crystal  space group  method  remark  result
Pt6 Sn1 Ta1  P4/mmm, #123  r2SCAN  metallic, and in good metals electrons carry most of the heat  K/μ 3.39; longitudinal speed of sound 4.16 km/s; shear wave velocity 1.91 km/s; mean sound velocity v_m 2.16 km/s; Debye temperature θ_D 255 K; minimum lattice thermal conductivity κ_min 0.70 W/(m K)
C₁₈H₁₇NO₂S  P2₁, #4  r2SCAN+rVV10  -  volume 9.3 Å³ per atom
Al8 Fe4 Tb1  I4/mmm, #139  r2SCAN  -  M_tot (excl. 4f) 7.07 μB per formula unit; magnetization μ₀M without 4f moments 0.43 T; percentage spin polarisation at E_F without 4f moments -45
NbVCu2Si4  P4mm  r2SCAN  -  electron occupation of the 3p subshell per silicon atom 2.9; centre of gravity of the occupied Si 3p states with respect to the Fermi energy -4.40 eV
Li4SnSe4  Pnma  r2SCAN  -  mean Bader atomic volume of lithium 4.0 Å^3; mean Bader atomic volume of tin 20.9 Å^3; mean Bader atomic volume of selenium 42.5 Å^3
Ba1 Te4 U1  C2/m, #12  r2SCAN+rVV10  -  ρλ along the worst axis 588 ×10⁻¹⁶ Ω m²; transport spin polarization P_t -72 %
Co1 Ga1 Mg2  P6₃/mmc, #194  r2SCAN  -  ⟨q_Bader⟩(Mg) 1.47 e; ⟨q_Bader⟩(Co) -2.07 e; ⟨q_Bader⟩(Ga) -0.86 e
Cs3 F8 Ti1  Cmcm, #63  HSE06  -  theoretical E_g (direct) 4.41 eV
Ag3 Ge1 P7  P2₁/m, #11  r2SCAN  -  ΔH_f -0.06 eV/atom
Hf5 Mo1 Si4  P4/m, #83  r2SCAN  -  G-modulus 114 GPa; modulus of elasticity in tension 278 GPa; Poisson's coefficient ν 0.22; mass density 10.6 g/cc; bulk modulus of elasticity 164 GPa; universal anisotropy 0.26
Fe1 Si2 V5  P4̄m2, #115  r2SCAN  -  logarithmic volume derivative of the magnetic moment 8.78; bulk modulus of elasticity 194 GPa
C₁₄H₁₇N₅O  P1̄, #2  r2SCAN+rVV10  -  first-neighbor distance r(C–H) 1.08 angstrom; N–N nearest-neighbor distance 1.30 angstrom; first-neighbor distance r(C–N) 1.32 angstrom; first-neighbor distance r(O–N) 1.37 angstrom
Fe1 Pd5  P6̄2m, #189  r2SCAN  -  interband part of Im ε(ω) at a photon energy of 3 eV 13; interband part of Im ε(ω) at a photon energy of 5 eV 5.5
Bi1 C1 Ge1 Y4  Cmcm, #63  r2SCAN  -  principal component of the electric field gradient at the bismuth site -22.0 ×10²¹ V/m²; EFG asymmetry parameter η at the Bi site 0.17; absolute value of eQV_zz/h at the bismuth nucleus 225 MHz; highest Bi NQR frequency 37.4 MHz
Mo1 O10 Pu4  R3̄m, #166  HSE06  -  theoretical E_g (direct) 1.67 eV
lanthanum gallium silicate  P3, #143  r2SCAN  -  elastic constant C15 -5.7 GPa
Al1 Ga12 Y2  P4/nbm, #125  r2SCAN  -  density of electronic states at ε_F 0.17 per eV per atom
Sr2YZrO6  P21/c  HSE06  -  theoretical VBM–CBM gap 0.00 eV
Ca2 Ga1 Pd1  P2₁/m, #11  r2SCAN  -  free-carrier plasma frequency 3.41 eV; r.m.s. Fermi speed 4.78 ×10⁵ m/s; ρλ 23.0 ×10⁻¹⁶ Ω m²; smallest intraband plasma frequency 1.85 eV; highest plasma frequency ω_p in any direction 4.93 eV; electrical resistivity times electron mean free path (ρ·λ) for transport along the best axis 12.2 ×10⁻¹⁶ Ω m²
Ag1 Hf1 In2  P4/mmm, #123  r2SCAN  -  electron occupation of the 5d subshell per hafnium atom 3.3; centre of gravity of the occupied Hf 5d states with respect to the Fermi energy -2.00 eV; electron occupation of the 4d subshell per silver atom 9.7; centre of gravity of the occupied Ag 4d states with respect to the Fermi energy -5.17 eV; electron occupation of the 5s subshell per indium atom 1.1; centre of gravity of the occupied In 5s states with respect to the Fermi energy -6.11 eV
C₁₂H₂₆Cl₂N₆O₁₂Pd  P1̄, #2  r2SCAN+rVV10  -  volume 8.6 Å³ per atom
Ce1 La2 Na3 S6  C2/m, #12  r2SCAN+rVV10  -  energy above the ground-state hull 0.0 meV per atom; cohesive energy per atom 5.00 eV/atom; mass density 3.77 g/cc
BaPdSn3  I4mm  r2SCAN  -  electron occupation of the 5p subshell per tin atom 2.8; centre of gravity of the occupied Sn 5p states with respect to the Fermi energy -2.80 eV
Sr2Se3  C2/c  r2SCAN+rVV10  -  elastic constant C46 -4.0 GPa